DFT results

formula  space group  case  theory  ionization potential [eV]
trigonal In5AlAs6 (10-10) surface  P31m, No. 157  d_slab = 12.7 Å  mTASK  5.17